Within r2SCAN+rVV10, a wurtzite AlN (10-10) slab model (space group P63mc, 6 cation layers, no substrate) (3x2 cell, bare film, Ga-doped at 1 Al sites, cell area 92 Å², dopants in the 2nd cation layer) (remark: not checked against measurements) is found to have a mean change on doping in the bond vectors of cation layer 1 (counted from the face near the dopants) of 0.01 Å, a mean change on doping in the bond vectors of cation layer 2 (counted from the face near the dopants) of 0.02 Å, a mean change on doping in the bond vectors of cation layer 3 (counted from the face near the dopants) of 0.00 Å, a mean change on doping in the bond vectors of cation layer 4 (counted from the face near the dopants) of 0.00 Å, a mean change on doping in the bond vectors of cation layer 5 (counted from the face near the dopants) of 0.00 Å and a mean change on doping in the bond vectors of cation layer 6 (counted from the face near the dopants) of 0.00 Å.